First-principles data

gaseous WCl5(OiPr), name: pentachloro(isopropoxo)tungsten by ωB97X-D3(BJ) => maximum bond angle θ(Cl-W-O) 172 degrees